PBEsol predicts that Rb2LiAuH6 (space group I4/mmm) (uniaxially strained by +0.5% along [100]) has a V/N of 15 Å3/atom.

optB88-vdW gives C14 Laves phase TiCr2 (-1% (0001) biaxial strain) a near-Fermi-level density of states (DOS, window half-width ≈ 0.4 eV) of 0.843 states/eV per atom.

optB88-vdW predicts that TaCoS5 (space group Cmcm) has a near-Fermi-level density of states (DOS, window half-width ≈ 0.4 eV) of 0.718 states/eV per atom.

r2SCAN predicts that MgCdHg2Se4 (space group R3m) (R3m atomic arrangement with 20% mixed pairs) has a calculated band-gap energy of 0.2 eV.

HSE06 predicts that B2PAs (space group R3m) (-2.4% biaxial strain in the (10-10) plane) has an electron effective mass m* of 0.30 m₀.

rVV10 predicts that C10H18Br2Sb4Te2Sn (space group P-1) (remark: without LO-TO splitting) has a highest-frequency Γ mode without LO–TO splitting of 3045 1/cm.

PBEsol gives Ga5PAs3Sb (space group Imm2) a V/N of 23 Å3/atom.

r2SCAN+rVV10 gives Ta2GaCl6 (space group C2/m) an average distance from the Ta site to its 6 nearest neighbors of 2.514 Å.

r2SCAN gives HfRhPb (space group Pnma) a distance from hafnium to the furthest atom in its first coordination sphere of 3.543 Å.

LDA predicts that NbPdNO (space group P4/nmm) has a formation energy per atom of -0.8 eV atom⁻¹.

r2SCAN predicts that BaBi2HfO6 (space group R3) (remark: doubtful) has a hole eff. mass (directional harmonic avg.) of 2.083 m₀.

PET-MAD-S 1.6 (machine-learned potential) gives Ga5AlN2Sb4 (space group C2) a V/N of 21 Å3/atom.